Calculations on rhombohedral Ga<sub>4</sub>In<sub>3</sub>P<sub>6</sub>As (No. 160) (-1.5% equibiaxial strain in (0001)) with PBEsol yield a volume per atom of 22 Å3/atom.
With SCAN0, we obtain for tetragonal BaGeP<sub>2</sub> (No. 122) a calculated electronic band gap of 1.9 eV.
With HSE06, we obtain for trigonal ordered ScIn<sub>0.5</sub>Ga<sub>0.5</sub>O<sub>3</sub> (No. 164) (uniaxial strain ∥ [0001]: -3%, transverse dimensions constant) (remark: without LO-TO splitting) a highest phonon wavenumber at q = 0 (without LO–TO splitting) of 703 cm^-1.
With rev-vdW-DF2, we obtain for monoclinic Mo<sub>3</sub>S<sub>5</sub>Te (No. 8) (remark: doubtful: it includes the strain energy of another functional's geometry) a ΔH<sub>f</sub> of -0.9 eV atom⁻¹.
Calculations on hexagonal CuRbTe (No. 194) with HSE06 yield a calculated E<sub>g</sub>^dir of 1.527 eV.
Calculations on orthorhombic ordered Zr<sub>0.5</sub>Ti<sub>0.5</sub>Si (No. 26) with PBEsol yield a volume per atom of 16 Å3/atom.
Calculations on orthorhombic ThCa<sub>2</sub>Te<sub>4</sub> (No. 65) with SevenNet-0 (machine-learned potential) yield a compression modulus of 25 GPa.
Calculations on Si3C (P3m1) with r2SCAN yield a volume per atom of 15 Å3/atom.
Calculations on tetragonal HfTi<sub>2</sub>Sb (No. 123) with PBEsol+DMFT yield a largest long-lived d-shell local moment in the paramagnetic state of 0.186 μ_B, a maximum short-time (τ = 0) d-shell moment of 1.664 μ_B and a mass enhancement m*/m of 1.153.
Calculations on SnGe3C2 (P3m1) (at 5 GPa) with PET-MAD-S 1.6 (machine-learned potential) (remark: without LO-TO splitting) yield a highest phonon wavenumber at q = 0 (without LO–TO splitting) of 706 cm^-1.
Calculations on tetragonal perovskite PbBaO<sub>3</sub> (+2% equibiaxial strain in (100)) with PBE0 yield an elastic strain energy of 7.885 meV per atom and a ⟨σ<sub>∥</sub>⟩ (tension positive) of 3.858 GPa.
Calculations on orthorhombic Sr<sub>2</sub>P (No. 58) with HSE06 yield a volume per atom of 39 Å3/atom.
With PBEsol, we obtain for Ca2SeF2 (I4/mmm) a mean long-wavelength refractive index of 2.116 and a birefringence n<sub>∥</sub> − n<sub>⊥</sub> relative to the optic axis of -0.303.
Calculations on tetragonal ordered RhZn<sub>0.5</sub>Mg<sub>0.5</sub> (No. 123) with r2SCAN yield a ΔH<sub>f</sub> of -0.5 eV atom⁻¹.
Calculations on AuGaTe2 (I-42d) with optB88-vdW (remark: without LO-TO splitting) yield a highest phonon wavenumber at q = 0 (without LO–TO splitting) of 184 cm^-1.
With r2SCAN, we obtain for rhombohedral WYN<sub>3</sub> (No. 161) (-2% strain applied along the [11-20] axis) (remark: without LO-TO splitting) a highest phonon wavenumber at q = 0 (without LO–TO splitting) of 990 cm^-1.
Calculations on trigonal InGa<sub>5</sub>P<sub>3</sub>Bi<sub>3</sub> (No. 156) with PBEsol yield a ΔH<sub>f</sub> of 0.0 eV atom⁻¹.
Calculations on cubic Al<sub>4</sub>NbZr (No. 216) (+0.5% equibiaxial strain in (001)) with r2SCAN yield a volume per atom of 17 Å3/atom.
With PBEsol, we obtain for rhombohedral Hg<sub>7</sub>Se<sub>6</sub>Te (No. 160) a volume per atom of 30 Å3/atom.
Calculations on hexagonal Zn<sub>2</sub>Ni<sub>3</sub>Ba (No. 191) with HSE06 yield a ΔH<sub>f</sub> of -0.1 eV atom⁻¹.
Calculations on Mg2Zn3HgO6 (C2) with BEEF-vdW yield a calculated electronic band gap of 0.4 eV.
Calculations on MgZr3Pt2CuAl2 (Amm2) with LDA yield a density of states within about 0.2 eV of the Fermi energy of 0.412 states/eV per atom.
Calculations on rhombohedral Rh<sub>3</sub>Ti (No. 166) with r2SCAN yield a calculated electronic band gap of 0.0 eV. When Rh3Ti (Pm-3m) is measured, the band gap is 0 eV (a metal, no gap).
With AM05, we obtain for monoclinic ordered CaZnS<sub>1.5</sub>Se<sub>0.5</sub> (No. 6) a volume per atom of 24 Å3/atom.